First-principles data

WMo₃Te₈ in Imm2, no. 44, +0.75% uniaxial strain along [001] | LDA | computed band gap: 0.70 eV
chlorargyrite (silver chloride) | r2SCAN+D3(BJ) | computed band gap: 1.42 eV [experiment: band gap = 3.3 eV (rock-salt, indirect)]
InGaPAs in R3m | SCAN | computed band gap: 0.35 eV
TaZrSi₂ in R3̄m, no. 166 | PBEsol | computed band gap: 0.00 eV